* Cd$_2$ZnMgS$_3$Se [Cm, no. 8]: vdW-DF-C09 V/N 24 Å3/atom
* Mg$_2$PH [R$\bar{3}$m, no. 166]: SCAN V/N 20 Å3/atom
* Li4AuBr5 [R3m]: PET-OMat-S (machine-learned potential) V/N 27 Å3/atom
* ZnMgI$_2$ [P6$_3$/mmc, no. 194]: PET-OMAD-S (machine-learned potential) V/N 38 Å3/atom
* Zn$_5$CdS$_4$Se$_2$ [P3m1, no. 156]: DFT-PBEsol V/N 21 Å3/atom
* Pd$_2$Rb$_4$Se$_3$S [Cm, no. 8]: DFT-HSE06 V/N 29 Å3/atom
* Ga$_2$InSb$_3$ [C222$_1$, no. 20]: DFT-r2SCAN V/N 31 Å3/atom
* AlGa$_2$NP$_2$ [P3m1, no. 156], (0001) biaxial strain, ε = +2%: DFT-PBEsol V/N 18 Å3/atom
* SnMoSSe$_3$ [P3m1, no. 156], at a pressure of 1.5 GPa: rVV10 V/N 23 Å3/atom
* Cs2WO2S2 [C2/c]: DFT-r2SCAN V/N 29 Å3/atom
* PbScO$_2$Cl [I4mm, no. 107]: SevenNet-l3i5 (machine-learned potential) V/N 18 Å3/atom
* Cs2Sn2PSb [P3m1]: MACE-MPA-0 (machine-learned potential) V/N 38 Å3/atom
* Sc$_2$H$_2$ClBr$_3$ [P3m1, no. 156]: DFT (LDA) V/N 17 Å3/atom
* Cu2PbTe3 [Cm]: PET-OMat-S (machine-learned potential) V/N 30 Å3/atom
* PbSrO$_2$ [Pmmn, no. 59]: DFT-r2SCAN V/N 22 Å3/atom
* InSc$_2$YN$_4$ [Pmmm, no. 47]: DFT-PBEsol V/N 12 Å3/atom